[DFT (r2SCAN)] Ti7NbN8 [Fm-3m, no. 225], dilute limit of Cu doping (remark: it replaces Nb; with a chemical potential of -1.65 eV for the replaced atom): solution energy relative to the elemental solute = 1.22 eV
[r²SCAN+rVV10] romarchite (tin(II) oxide), dilute limit of Co doping (remark: it replaces Sn; with a chemical potential of 0.0 eV for the replaced atom): solution energy relative to the elemental solute = 1.34 eV